First-principles data

| Formula | Space group | Theory | Computed band gap [eV] |
|---|---|---|---|
| HfV2Rh9 | P-3m1 | HISS | 0.00 |
| SnMgTeO6 | P312 | DD-r2SCANH | 5.56 |